DFT results

surface-bound Al(CH3CH(CH2)CH3)Br2 on the (110) facet of gamma-phase TiAl terminated by aluminum atoms
functional: r2SCAN+rVV10//rev-vdW-DF2
remark: the same calculation in rev-vdW-DF2 missed its lab check on binding energies; the slab's lower magnetic state isn't used
ΔG_ads (harmonic approximation, 200 °C, 10 Pa): -0.66 eV
ΔG_ads (harmonic approximation, 300 °C, 10 Pa): -0.38 eV
ΔG_ads (harmonic approximation, 400 °C, 10 Pa): -0.10 eV